Computed values

r2SCAN+rVV10 predicts that ZrICl (space group #6) has a heat of formation of -1.5 eV atom⁻¹.